A neutral Se-site vacancy (next to 3 Ti) in WTiSe4 [P-6m2] (vs. pure elements, 24 atoms/cell) was studied in PET-MAD-S 1.6 (machine-learned potential) (remark: doubtful: it includes the strain energy of another functional's geometry), where its defect formation energy equals 1.65 eV.
Within DFT (LDA), a neutral O vacancy in MnHfO3 [R3c] (40-atom cell, from the pure elements) (remark: doubtful) is found to have a defect formation energy of 6.32 eV.
Within DFT (PBE), a neutral Cl vacancy in hexagonal LaCl3 [P63/m] (24-atom cell, La-rich) is found to have a defect formation energy of 0.43 eV.
Within DFT (PBEsol), a neutral Si-site vacancy in SiC [I4/mmm] (in-plane strain: +2% biaxial, plane: (001), cell size: 32 atoms, μ_Si at the Si-rich limit) is found to have a defect formation energy of 2.46 eV.